Computed values

Crystal, Symmetry, Case, Method, Remark, Result
orthorhombic MoTiSi4, No. 38, -, DFT (PBEsol), -, V/N 13.9 Å3/atom
tetragonal Fe4EuSi2, No. 136, -, PBE+U, -, enthalpy of formation -0.22 eV per atom
hexagonal TaWTe4, No. 187, -, PET-MAD-S 1.6 (machine-learned potential), doubtful: it includes the strain energy of another functional's geometry, enthalpy of formation -0.24 eV per atom
CsCl-type AlRu, -, pressure: 2.5 GPa, DFT (PBE), -, "D(E) averaged from about 0.2 eV below to about 0.2 eV above E_F 0.792 states/eV per atom; average band velocity magnitude at E_F 5.562 10⁵ m/s; Drude ħω_p (rms average over x, y and z) 7.761 eV; (ρλ)_avg over directions 5.582 10⁻¹⁶ Ω m²"
monoclinic SnCdO3, No. 12, "biaxially strained by -3% in the (010) plane, cell otherwise fixed", MACE-MPA-0 (machine-learned potential), -, E_strain 19.50 meV per atom; avg. in-plane stress (+ = tension) -7.493 GPa
MoSSe, -, "sheet, +3% biaxial strain in its plane", PET-OMat-S (machine-learned potential), -, E_strain 23.66 meV per atom; avg. in-plane σ_2D (tension > 0) 3.924 N/m
orthorhombic Zn5Ni5CaSr, No. 35, -, MACE-MPA-0 (machine-learned potential), -, wavenumber of the lowest-lying optical phonon at the Brillouin zone centre (negative if imaginary) 49.04 cm-1
cubic Co3LiC, No. 221, nonmagnetic calculation, DFT-LDA, doubtful: it includes the strain energy of another functional's geometry, E − E(FM start) 13.81 meV per Co atom